At the PET-MAD-S 1.6 (machine-learned potential) level, LaYTl2Te2S2 (P2/m, #10) shows a bulk modulus K of 32 GPa. According to DFT-r2SCAN, La5Si2O12 (C2/m, #12) has an E_f of -3.31 eV atom⁻¹. At the AM05 level, CaZrPd2 (P4/mmm, #123) (remark: doubtful) shows a mean Fermi speed of 4.375 10⁵ m/s. According to DFT (LDA), Cu3Sn2Pb (R32, #155) (on the lattice of Ir3Sn2Pb) has a calculated Eg of 0.00 eV. According to DFT-r2SCAN, LiTiRhSi (F-43m) has a lattice thermal conductivity at 300 K, averaged over x, y and z of 20.59 W m-1 K-1 and an orientation-averaged phonon thermal conductivity at 300 K for isotopically pure material of 21.08 W m-1 K-1. At the DFT-PBEsol level, Pb2Cd2S3Se (R-3m) shows a hole conductivity effective mass (directional harmonic mean) of 0.451 m_e, a Hill shear modulus of 28.67 GPa, a Young's modulus E in the Hill approximation of 75.50 GPa, a C11 of 101.5 GPa and a C12 of 50.22 GPa. At the DFT-HSE06 level, Al4NPAs2 (Pm, #6) (remark: doubtful: it includes the strain energy of another functional's geometry) shows an E_f of -0.65 eV atom⁻¹. According to AM05, Cs2PbF2Cl2 (I4/mmm, #139) (remark: doubtful: it includes the strain energy of another functional's geometry) has an E_f of -2.11 eV atom⁻¹. According to optB86b-vdW, NbVIr2 (P4/mmm, #123) has an E_f of -0.53 eV atom⁻¹. According to DFT-HSE06, Sr2Ag6AlGa3 (P-6m2) (remark: doubtful) has a density of states within about 0.4 eV of the Fermi energy of 0.370 states/eV per atom. According to DFT-r2SCAN, ScTiCu4Al2 (P4/mmm) has a density of states within about 0.2 eV of the Fermi energy of 0.279 states/eV per atom. At the MACE-MPA-0 (machine-learned potential) level, YHf2Al6 (P6/mmm) (remark: without LO-TO splitting) shows a highest Γ-point phonon frequency of 433 cm^-1.